DFT results

Formula & System & Method & Remark & Result \\
\hline
Gd-substituted wurtzite AlN (8.33% cation-site substitution) & (0001) film, -2% biaxial strain, one Al44Gd4N48 SQS, single-domain & DFT (r2SCAN) & not checked against measurements & piezoelectric constant e33 1.18 C/m²; piezoelectric constant e31 -0.70 C/m²; piezoelectric constant e15 -0.49 C/m²; piezoelectric constant e31,f of a clamped film -1.07 C/m² \\
Dy-substituted wurtzite GaN (4.17% cation-site substitution) & cell and ions relaxed to zero stress, one Ga46Dy2N48 SQS cell, single ferroelectric domain & DFT (r2SCAN) & not checked against measurements & piezoelectric constant e33 0.82 C/m²; piezoelectric constant e31 -0.43 C/m²; piezoelectric constant e15 -0.29 C/m²; piezoelectric constant e31,f of a clamped film -0.65 C/m² \\
wurtzite GaN with Zr on 6.25% of the cation sites and compensating vacancies on 2.08% of the cation sites & stress-free, one quasi-random Ga44Zr3N48 cell, single domain & DFT (r2SCAN) & not checked against measurements & piezoelectric constant e33 0.86 C/m²; piezoelectric constant e31 -0.37 C/m²; piezoelectric constant e15 -0.29 C/m²; piezoelectric constant e31,f of a clamped film -0.61 C/m² \\
polar orthorhombic (Pca21) Hf0.5Zr0.5O2 with Ho on 6.25% of the cation sites and compensating vacancies on 1.56% of the O sites & stress-free, one quasi-random Hf15Zr15Ho2O63 cell, single domain, axis 1 the long one and 3 along the polarization as counted from fluorite & DFT (LDA) & not checked against measurements & piezoelectric constant e33 -1.52 C/m²; piezoelectric constant e31 -0.90 C/m²; piezoelectric constant e32 -1.46 C/m²; piezoelectric constant e15 -0.10 C/m²; piezoelectric constant e24 0.72 C/m² \\
polar orthorhombic (Pca21) Hf0.5Zr0.5O2 with Ga on 6.25% of the cation sites and compensating vacancies on 1.56% of the O sites & (001) layer strained biaxially by -1%, random alloy modelled by a single Hf15Zr15Ga2O63 SQS, no domain walls, long axis as 1 and polarization direction as 3, fluorite taken as the nonpolar reference & r²SCAN+rVV10 & not checked against measurements & piezoelectric constant e33 -0.86 C/m²; piezoelectric constant e31 -0.92 C/m²; piezoelectric constant e32 -1.56 C/m²; piezoelectric constant e15 -0.07 C/m²; piezoelectric constant e24 0.93 C/m² \\
polar orthorhombic (Pca21) ZrO2 with Ba on 6.25% of the cation sites and compensating vacancies on 3.12% of the O sites & (111) layer strained biaxially by 0%, random alloy modelled by a single Zr30Ba2O62 SQS, no domain walls, long axis as 1 and polarization direction as 3, fluorite taken as the nonpolar reference & DFT-PBEsol & not checked against measurements & piezoelectric constant e33 -1.70 C/m²; piezoelectric constant e31 -1.50 C/m²; piezoelectric constant e32 -2.25 C/m²; piezoelectric constant e15 -0.35 C/m²; piezoelectric constant e24 0.55 C/m² \\
polar orthorhombic (Pca21) HfO2 with Mg on 3.12% of the cation sites and compensating vacancies on 1.56% of the O sites & (001) layer strained biaxially by -2%, random alloy modelled by a single Hf31MgO63 SQS, no domain walls, long axis as 1 and polarization direction as 3, fluorite taken as the nonpolar reference & r²SCAN+rVV10 & not checked against measurements & piezoelectric constant e33 -0.64 C/m²; piezoelectric constant e31 -0.70 C/m²; piezoelectric constant e32 -1.43 C/m²; piezoelectric constant e15 -0.02 C/m²; piezoelectric constant e24 0.76 C/m² \\
wurtzite AlN with 4.17% Zn and 4.17% Zr on the cation sublattice & cell and ions relaxed to zero stress, one Al44Zn2Zr2N48 SQS cell, single ferroelectric domain & DFT (LDA) & not checked against measurements & piezoelectric constant e33 1.80 C/m²; piezoelectric constant e31 -0.68 C/m²; piezoelectric constant e15 -0.37 C/m²; piezoelectric constant e31,f of a clamped film -1.32 C/m² \\
wurtzite GaN with 8.33% Mg and 4.17% Ta on the cation sublattice & cell and ions relaxed to zero stress, one Ga42Mg4Ta2N48 SQS cell, single ferroelectric domain & DFT (r2SCAN) & not checked against measurements & piezoelectric constant e33 0.86 C/m²; piezoelectric constant e31 -0.40 C/m²; piezoelectric constant e15 -0.26 C/m²; piezoelectric constant e31,f of a clamped film -0.64 C/m² \\
polar orthorhombic (Pca21) ZrO2 with Mg on 3.12% of the cation sites and compensating vacancies on 1.56% of the O sites & (001) film at +3% biaxial strain, one quasi-random Zr31MgO63 cell, single domain, axis 1 the long one and 3 along the polarization as counted from fluorite & r²SCAN+rVV10 & not checked against measurements & piezoelectric constant e33 -2.33 C/m²; piezoelectric constant e31 -3.61 C/m²; piezoelectric constant e32 -2.37 C/m²; piezoelectric constant e15 -0.67 C/m²; piezoelectric constant e24 0.44 C/m² \\
polar Pca2₁ HfO2 with cation-site fractions of 6.25% La and 6.25% Nb & (001) layer strained biaxially by -2%, random alloy modelled by a single Hf28La2Nb2O64 SQS, no domain walls, long axis as 1 and polarization direction as 3, fluorite taken as the nonpolar reference & r²SCAN+rVV10 & not checked against measurements & piezoelectric constant e33 -0.99 C/m²; piezoelectric constant e31 -1.08 C/m²; piezoelectric constant e32 -1.42 C/m²; piezoelectric constant e15 -0.04 C/m²; piezoelectric constant e24 0.88 C/m² \\
wurtzite ZnO with 25% Li and 25% B on the cation sublattice & cell and ions relaxed to zero stress, one Zn24Li12B12O48 SQS cell, single ferroelectric domain & DFT (LDA) & not checked against measurements & piezoelectric constant e33 0.71 C/m²; piezoelectric constant e31 -0.78 C/m²; piezoelectric constant e15 -0.39 C/m²; piezoelectric constant e31,f of a clamped film -1.15 C/m² \\
Ce-doped polar orthorhombic HfO2 (Pca2₁) with Ce on 9.38% of cation sites & fully relaxed (zero stress), one Hf29Ce3O64 SQS realization, single ferroelectric domain, Voigt axes 1 ∥ long lattice vector and 3 ∥ P counted from fluorite & hybrid DFT (HSE06) & not checked against measurements & piezoelectric constant e33 -1.41 C/m²; piezoelectric constant e31 -1.85 C/m²; piezoelectric constant e32 -1.39 C/m²; piezoelectric constant e15 -0.29 C/m²; piezoelectric constant e24 0.55 C/m² \\
Sc-substituted wurtzite GaN (41.7% cation-site substitution) & (0001) film, -2% biaxial strain, one Ga28Sc20N48 SQS, single-domain & DFT (r2SCAN) & not checked against measurements & piezoelectric constant e33 1.14 C/m²; piezoelectric constant e31 -0.60 C/m²; piezoelectric constant e15 -0.35 C/m²; piezoelectric constant e31,f of a clamped film -1.17 C/m² \\
Dy-substituted wurtzite GaN (8.33% cation-site substitution) & cell and ions relaxed to zero stress, one Ga44Dy4N48 SQS cell, single ferroelectric domain & hybrid DFT (HSE06) & not checked against measurements & piezoelectric constant e33 1.05 C/m²; piezoelectric constant e31 -0.47 C/m²; piezoelectric constant e15 -0.29 C/m²; piezoelectric constant e31,f of a clamped film -0.81 C/m² \\
wurtzite Al0.67Sc0.33N with Ca on 4.17% of the cation sites and Ti on 4.17% of the cation sites & stress-free, one quasi-random Al28Sc16Ti2Ca2N48 cell, single domain & r²SCAN+rVV10 & not checked against measurements & piezoelectric constant e33 2.59 C/m²; piezoelectric constant e31 -0.68 C/m²; piezoelectric constant e15 -0.25 C/m²; piezoelectric constant e31,f of a clamped film -2.49 C/m² \\
wurtzite Al0.67Sc0.33N with La on 12.5% of the cation sites & stress-free, one quasi-random Al26Sc16La6N48 cell, single domain & DFT-PBEsol & not checked against measurements & piezoelectric constant e33 2.35 C/m²; piezoelectric constant e31 -0.74 C/m²; piezoelectric constant e15 -0.41 C/m²; piezoelectric constant e31,f of a clamped film -2.19 C/m² \\
Ti-doped polar orthorhombic HfO2 (Pca2₁) with Ti on 6.25% of cation sites & (111) layer strained biaxially by +1%, random alloy modelled by a single Hf30Ti2O64 SQS, no domain walls, long axis as 1 and polarization direction as 3, fluorite taken as the nonpolar reference & DFT (LDA) & not checked against measurements & piezoelectric constant e33 -1.61 C/m²; piezoelectric constant e31 -2.13 C/m²; piezoelectric constant e32 -1.72 C/m²; piezoelectric constant e15 -0.37 C/m²; piezoelectric constant e24 0.71 C/m² \\
Sc-substituted wurtzite GaN (8.33% cation-site substitution) & cell and ions relaxed to zero stress, one Ga44Sc4N48 SQS cell, single ferroelectric domain & DFT (r2SCAN) & not checked against measurements & piezoelectric constant e33 0.92 C/m²; piezoelectric constant e31 -0.44 C/m²; piezoelectric constant e15 -0.27 C/m²; piezoelectric constant e31,f of a clamped film -0.71 C/m² \\
polar orthorhombic (Pca21) ZrO2 with Y on 6.25% of the cation sites and compensating vacancies on 1.56% of the O sites & (111) layer strained biaxially by -3%, random alloy modelled by a single Zr30Y2O63 SQS, no domain walls, long axis as 1 and polarization direction as 3, fluorite taken as the nonpolar reference & r²SCAN+rVV10 & not checked against measurements & piezoelectric constant e33 -2.88 C/m²; piezoelectric constant e31 -0.29 C/m²; piezoelectric constant e32 -2.53 C/m²; piezoelectric constant e15 0.05 C/m²; piezoelectric constant e24 0.92 C/m² \\
polar orthorhombic (Pca21) ZrO2 with Be on 3.12% of the cation sites and compensating vacancies on 1.56% of the O sites & (001) layer strained biaxially by -2%, random alloy modelled by a single Zr31BeO63 SQS, no domain walls, long axis as 1 and polarization direction as 3, fluorite taken as the nonpolar reference & DFT (LDA) & not checked against measurements; functionals disagree widely & piezoelectric constant e33 -1.39 C/m² \\
polar orthorhombic (Pca21) Hf0.5Zr0.5O2 with La on 6.25% of the cation sites and compensating vacancies on 1.56% of the O sites & (001) layer strained biaxially by 0%, random alloy modelled by a single Hf15Zr15La2O63 SQS, no domain walls, long axis as 1 and polarization direction as 3, fluorite taken as the nonpolar reference & DFT-PBEsol & not checked against measurements & piezoelectric constant e33 -1.46 C/m²; piezoelectric constant e31 -1.50 C/m²; piezoelectric constant e32 -1.61 C/m²; piezoelectric constant e15 -0.29 C/m²; piezoelectric constant e24 0.66 C/m² \\
polar orthorhombic (Pca21) Hf0.5Zr0.5O2 with Ba on 6.25% of the cation sites and compensating vacancies on 3.12% of the O sites & (001) layer strained biaxially by -2%, random alloy modelled by a single Hf15Zr15Ba2O62 SQS, no domain walls, long axis as 1 and polarization direction as 3, fluorite taken as the nonpolar reference & DFT (r2SCAN) & not checked against measurements; functionals disagree widely & piezoelectric constant e33 -0.81 C/m² \\
polar orthorhombic (Pca21) ZrO2 with Ca on 3.12% of the cation sites and compensating vacancies on 1.56% of the O sites & (111) film at +2% biaxial strain, one quasi-random Zr31CaO63 cell, single domain, axis 1 the long one and 3 along the polarization as counted from fluorite & DFT (LDA) & not checked against measurements & piezoelectric constant e33 -1.18 C/m²; piezoelectric constant e31 -0.55 C/m²; piezoelectric constant e32 -1.74 C/m²; piezoelectric constant e15 -0.05 C/m²; piezoelectric constant e24 1.02 C/m² \\